Fe14ZnAl (#123) / DFT (r2SCAN) / formation energy 0.0 eV atom⁻¹
Ca7Sn6 (#62) / DFT (r2SCAN) / formation energy -0.7 eV atom⁻¹